Simulation summary

formula	space group	case	measured	functional	remark	result
ScIn2N3	Immm	(010) surface, 4.6 Å film	-	HSE06 hybrid DFT	-	γ_surf 0.93 J/m²
monoclinic Nb4Ru	C2/m	(100) facet, slab thickness = 12.9 Å	-	DFT (PBEsol)	-	γ_surf 3.07 J/m²
rock-salt ThC	Fm-3m	-	-	optPBE-vdW	-	DOS near EF (about ±0.4 eV) 0.482 states/eV per atom
monoclinic SrCaAg	C2/m	-	-	PET-OMat-S (machine-learned potential)	without LO-TO splitting	highest Γ-point phonon frequency 159 cm-1
tetragonal ordered Ta0.5Nb0.5SiP	P4mm	C_{P} defect (next to 4 Nb, 4 P and 1 Ta), 1 of 16 replaced	-	r2SCAN meta-GGA	-	length of lattice vector a 3.410 Å; unit-cell edge length c 7.752 Å; volume change per atom -0.689 %
tetragonal RhPd4Ni4	I4/mmm	(110) facet, slab thickness = 22.4 Å	-	optPBE-vdW	-	work function φ 5.16 eV
TiTaW	P3m1	(11-20) surface, 6.8 Å film	-	HSE06 hybrid DFT	-	DOS near EF (about ±0.2 eV) 0.898 states/eV per atom
UN2	Fm-3m	As substituting for N, 1 in 32	-	SevenNet-l3i5 (machine-learned potential)	-	substitutional energy 3.70 eV
tetragonal NiCu2Zn3	P4/mmm	(110) facet, slab thickness = 5.6 Å	-	DFT-LDA	-	work function φ 4.23 eV
tetragonal Ti2MoP2	P4/mbm	-	-	HSE06 hybrid DFT	-	B0 196 GPa
triclinic FeN4	P-1	(110) facet, slab thickness = 5.3 Å	-	HSE06 hybrid DFT	-	magnetic moment 0.53 μB per atom
orthorhombic VMoMn2Co12	Imm2	-	-	r2SCAN meta-GGA	doubtful	length of lattice vector a 5.012 Å; b 8.325 Å; unit-cell edge length c 8.716 Å; average distance between V and its 12 nearest neighbours 2.519 Å; average distance between Mo and its 12 nearest neighbours 2.551 Å
monoclinic ordered Y3Sc0.5In0.5N4	P2/m	-	-	LMBJ	-	computed maximum gap around the Fermi energy 1.446 eV; computed energy gap between occupied and unoccupied states 1.446 eV
cubic Cs2WBr6	Fm-3m	(111) facet, slab thickness = 6.1 Å	-	LDA+SOC	-	work function φ 4.33 eV
Zr8C4O	P-4m2	neutral Zr interstitial, 26-atom cell, from the pure elements	-	r2SCAN meta-GGA	-	E_f 5.28 eV
rhombohedral CaSc2MoO6	R3	N_{O} defect (4-fold site), 1 of 24 replaced	-	r2SCAN+rVV10	-	total magnetization of the cell 7 μ_B; max. atomic spin moment ms 1.207 μ_B
tetragonal MgLaPdSi2	I-4m2	(100) facet, slab thickness = 6.3 Å	-	HSE06 hybrid DFT	-	work function φ 3.87 eV
wurtzite BeO	-	P_{O} defect, doped with 6.25% phosphorus	-	DFT (PBEsol)	-	total magnetization of the cell 1 μ_B; max. atomic spin moment ms 0.296 μ_B
tetragonal Cs2TeCl4Br2	I4/mmm	(100) facet, slab thickness = 11.3 Å	-	HSE06 hybrid DFT	-	computed VBM–CBM gap 3.23 eV
alpha-V2O5	Pmmn	(100) facet, slab thickness = 7.1 Å	V2O5 (Pmmn): electron affinity 6.46 eV	r2SCAN+D3(BJ)-ATM	-	electron affinity χ 5.70 eV
trigonal In6P2As3Sb	P3m1	Sn_{P} defect (site 1 of 2), 1 of 6 replaced	-	DFT-LDA	doubtful: it includes the strain energy of another functional's geometry	substitutional energy 0.44 eV
tetragonal Hf5Te4	I4/m	(101) facet, slab thickness = 14.1 Å	-	HSEsol	-	computed VBM–CBM gap 0.00 eV
PdCoNiSn4	P1	-	-	DFT (PBEsol)	-	atomic volume 18.3 Å³ per atom
trigonal TiIrSi	P31m	Mn_{Ti} defect, 1 of 9 replaced	-	r2SCAN+rVV10	-	substitutional energy 1.30 eV